bare MgO (100) substrate, Mo atom (bonded to 6 C) of intact adsorbed Mo(CO)6, surface coverage 0.71 nm⁻² by r²SCAN ΔSCF on r²SCAN+rVV10 geometries (remark: its lab check passed, but had no case like this; its calibration, in a metal, may not carry over; a bond of the surface opens; less sure for a transition metal in a compound) -> binding energy E_b of the molybdenum 3d5/2 level with respect to the vacuum level of the surface without adsorbates (calibrated to one measured line) 232.70 eV
Mo(110) surface with a 1/2 ML (2×1) oxygen overlayer in threefold sites, surface Mo atom (bonded to O and 10 Mo, and to N of the adsorbate; 0.9 Å below the adsorbate-free surface's top heavy atom) beside intact adsorbed Hf(NEtMe)4, surface coverage 0.55 nm⁻² by RPBE ΔSCF on r²SCAN+rVV10 geometries (remark: its lab check passed, but had no case like this; at best metastable, as a reacted form is lower) -> Mo 3d5/2 binding energy (referenced to the Fermi level, calibrated to one measured line) 228.14 eV, Mo 3d5/2 core-level shift with respect to the substrate line 0.24 eV
HfO2(001) (monoclinic, aminated, 3.8 bridging NH2 + 3.8 bridging OH per nm²), Mo atom (in ClMoO2; bonded to 2 O and Cl, and to N and O of the surface) of the adsorbed product of the step N-H* + MoO2Cl2 → N-MoO2Cl* + HCl, surface coverage 0.95 nm⁻² by HSE06 ΔSCF on r²SCAN+rVV10 geometries (remark: its lab check passed, but had no case like this; the surface is metastable, as it has a lower form; its calibration, in a metal, may not carry over; the product may have lower forms; less sure, as electrons probably drifted into a level that the hole pulls down; functionals disagree widely; less sure for a transition metal in a compound) -> binding energy E_b of the molybdenum 3d5/2 level with respect to the vacuum level of the surface without adsorbates (calibrated to one measured line) 237.26 eV
α-cristobalite SiO2(101) with 4.9 single silanols per nm², Mo atom (in C6H18MoN3; bonded to 3 N, and to O of the surface) of the adsorbed product of the step O-H* + Mo(NMe2)4 → O-Mo(NMe2)3* + HNMe2, coverage 0.61 per nm² by r²SCAN ΔSCF on r²SCAN+rVV10 geometries (remark: its lab check passed, but had no case like this; its calibration, in a metal, may not carry over; the product may have lower forms; less sure for a transition metal in a compound) -> binding energy E_b of the molybdenum 3d5/2 level with respect to the vacuum level of the surface without adsorbates (calibrated to one measured line) 234.58 eV
pristine C54 TiSi2(001), Mo atom (bonded to O and 4 Cl, and to 2 Si and Ti of the surface) of intact adsorbed MoOCl4, surface coverage 0.64 nm⁻² by PBEsol ΔSCF on r²SCAN+rVV10 geometries (remark: its lab check passed, but had no case like this; the thin slab distorts; the surface is metastable, as it has a lower form; partly dissociated, with a bond stretched by over 18%; its calibration, in a metal, may not carry over; at best metastable, as a reacted form is lower; about the mean of a spin-split line; less sure for a transition metal in a compound) -> Mo 3d5/2 binding energy (referenced to the Fermi level, calibrated to one measured line) 228.38 eV
W(110) surface with a 1/2 ML (2×1) oxygen overlayer in threefold sites, Mo atom (in F5Mo; bonded to 5 F, and to O of the surface) of reacted MoF6 (split into F5Mo (on O and W) and F (on W)), surface coverage 0.88 nm⁻² by PBEsol ΔSCF on r²SCAN+rVV10 geometries (remark: its lab check passed, but had no case like this; its calibration, in a metal, may not carry over; other products may be lower; less sure for a transition metal in a compound) -> Mo 3d5/2 binding energy (referenced to the Fermi level, calibrated to one measured line) 230.32 eV
Mo(110)/a-SiO2/Mo(110) stack with 1.8 extra O atoms per nm², Mo atom (bonded to 1 O at 2.36 Å, 8 Mo at 2.52 to 3.05 Å and 1 La at 3.10 Å; bonded to the added La; in the electrode's outer plane) at La on Mo's site (1.6 Å into the amorphous SiO2 from the electrode's outer plane) in a stack by PBEsol ΔSCF on r²SCAN geometries (remark: atoms' shifts narrowly missed their lab check; one small model of the interface; the stack has a lower, rebuilt form; includes a wider rearrangement of the stack; atoms move off their sites) -> Mo 3d5/2 BE (vs. E_F, calibrated to one measured line) 227.66 eV, shift in the molybdenum 3d binding energy from its average in the interior of the electrode in the structure without the defect -0.47 eV, Mo 3d core-level shift in the initial-state approximation, relative to the average for atoms inside the electrode in the absence of the defect -0.33 eV, Mo 3d final-state shift vs. the mean peak position in the electrode interior in the absence of the defect -0.14 eV